Calculated properties

Within PET-OMAD-S+D3(BJ) (machine-learned potential), CdBa2H6 (Fm-3m) is found to have a compression modulus of 41 GPa.
Nowotny–Juza MgLiAs was studied in PBEsol, where its compression modulus equals 49 GPa.
ZnPdYSi2 (I-4m2) was studied in PBEsol, where its compression modulus equals 128 GPa.
Within PBEsol, Cu2NiFe (I-4m2) is found to have a compression modulus of 189 GPa.
Within PBEsol, SnAl5 (Cmmm) is found to have a compression modulus of 54 GPa.
Zn5Hg2MgSe8 (P3m1) was studied in PBEsol, where its compression modulus equals 58 GPa.
Within PBEsol, Ga6HfZr (P4/mmm) is found to have a compression modulus of 106 GPa.
Within PET-OMat-S (machine-learned potential), TlGeSbCl6 (P312) is found to have a compression modulus of 14 GPa.
Ag3AuNi2 (P4/mmm) was studied in EAM (force field), where its compression modulus equals 135 GPa.
Mg4STeSe2 (Amm2) was studied in PBEsol, where its compression modulus equals 46 GPa.
Within PBEsol, CuMgNaSe2 (P2/c) is found to have a compression modulus of 26 GPa.
Sc3Pd2Ni (P4/mmm) was studied in PBEsol, where its compression modulus equals 122 GPa.